DFT results

tetragonal Li2MnTiO4 (space group I-4m2) by r2SCAN+U → shortest Ti–O distance 1.93 angstrom, shortest Li–O distance 2.02 angstrom, shortest Mn–O distance 2.07 angstrom
C15H18ClNO4S (space group P21) by r2SCAN+rVV10 → shortest C–S distance 1.81 angstrom
monoclinic Sr7Au5 (space group C2/m) by r2SCAN → shortest Sr–Au distance 3.11 angstrom
monoclinic Na2InNpS4 (space group P2/m) by r2SCAN → shortest In–S distance 2.69 angstrom, shortest Np–S distance 2.79 angstrom, shortest Na–S distance 2.86 angstrom